formula  symmetry  case  method  remark  result
AuAg5  Pm  -  r²SCAN  -  electronic DOS in a window of about ±0.4 eV centered on the Fermi energy 0.274 states/eV per atom
Y2Ni2Sn  -  (100) film, about 7 Å thick (on the ordered crystal's own axes), with Ir for the outermost Ni  BEEF-vdW  -  work function φ 3.34 eV
CeCrS₃(010) surface  Pnma  7.4 Å thick  GGA-PBEsol  -  average nearest-neighbor distance 2.379 angstrom; slab thickness between the outermost nuclei 6.137 angstrom; minimum atomic pair distance r_min 2.246 angstrom
LuScMn4C4  F222  -  r²SCAN  -  lattice parameter a 6.203 angstrom; cell parameter along the b axis 8.092 angstrom; lattice constant c 8.607 angstrom; ρ_calc 7.499 g/cm3; average nearest-neighbor distance 1.989 angstrom; mean interatomic distance between manganese and its 4 nearest neighbouring atoms 1.934 angstrom
Y6AsSe5  C2/m  (010) surface, 12.1 Å film  r²SCAN  -  electronic DOS in a window of about ±0.2 eV centered on the Fermi energy 0.452 states/eV per atom
CaAu₁₀Cu₂  P1̄  neutral vacancy on the gold sublattice (12-fold site), 26-atom supercell, referenced to the pure elements  LDA  doubtful: it includes the strain energy of another functional's geometry  formation energy E_f 1.99 eV
rhenium ditelluride  P1̄  ultrathin sheet, number of layers: 1  HSE06+D3  -  E_vac − E_CBM 3.52 eV
Mg₂Mo₃O₈  P6₃mc  substitutional silver on the molybdenum site, substituted fraction x = 1/6  WC  doubtful: this method may have relaxed the cell to another structure than the given one  calculated largest E_g near the Fermi energy 0.574 eV; calculated energy gap between occupied and unoccupied states 0.000 eV
Hg₃S₂Se(010) surface  Cc  6.3 Å thick  r²SCAN  -  calculated E_g 1.08 eV
Ag₂Al₆AsP₃Te₄  Fmm2  -  TPSS  doubtful: it includes the strain energy of another functional's geometry  formation energy per atom -0.40 eV per atom
Nb₂Mo₃(100) surface  C2/m  12.9 Å thick  GGA-PBEsol  -  calculated E_g 0.00 eV
InGaSTe  P6̄m2  substitutional bismuth on the tellurium site, substituted fraction x = 1/8  LDA  doubtful: it includes the strain energy of another functional's geometry  substitution energy 0.91 eV